First-principles data

crystal, symmetry, case, functional, result
Zr₃TiO, #221, (111) surface, r²SCAN+rVV10, γ_surf 2.10 J/m²
TbGeSe₃, #14, (100) surface, r²SCAN+D4, γ_surf 0.25 J/m²
Y3NiBi3, I-4m2, -, r2SCAN, formation energy per atom -0.94 eV per atom
ordered RbMgSb₀.₅As₀.₅, #99, "gap: HSE06, wavelength: 589, thickness: 500", r²SCAN with independent particles and HSE06's gap, spread in the absorption edge across light polarizations 0.49 eV; linear absorption coefficient at a wavelength of 589 nm 2.55 per μm; theoretical maximum solar cell efficiency for a film 500 nm thick 24.6 %; ion-clamped dielectric constant within the independent-particle approximation (IPA) 6.82
Y9Bi5O5, P4/n, (001) surface, r2SCAN, ΔE_ads of undissociated H₂ at the r²SCAN level -0.17 eV
ScSbSe₃, #160, -, r²SCAN+rVV10, net magnetization 0.00 Bohr magnetons per atom
RbGaSe₂, #15, -, r2SCAN, net magnetization 0.00 Bohr magnetons per atom
LaPtGe, #194, -, r2SCAN, mean E_vac for a set of vacancies 1.82 eV
Ti₄CuAl₁₁, #139, (111) surface, r2SCAN, γ_surf 1.41 J/m²
CaZnO2, Pnma, -, r2SCAN, formation energy per atom -2.40 eV per atom
AgCuAl2Te4, I-4, (101) surface, r²SCAN+rVV10, γ_surf 0.49 J/m²
HoBeGe, #194, -, r2SCAN, theoretical density 7.75 g cm⁻³; energy above the convex hull of competing phases -75 meV atom⁻¹; density of states at the Fermi level 0.38 per eV per atom
Ba₂HfTaO₆, #225, neutral v_O, r²SCAN with the RPA's correction, formation energy of a neutral O vacancy including the random phase approximation correction 7.08 eV
Rb₄NaY₂TaO₈, #64, -, r²SCAN+rVV10, theoretical density 5.58 g cm⁻³; energy above the convex hull of competing phases 65 meV atom⁻¹; cohesive energy 5.46 eV per atom
La₁₅Al₁₆O₄₈, #155, (101̄4) surface, r2SCAN, γ_surf 1.53 J/m²
Ba₄Sr₃O₂(O₂)₅, #15, -, HSE06, net magnetization 0.00 Bohr magnetons per atom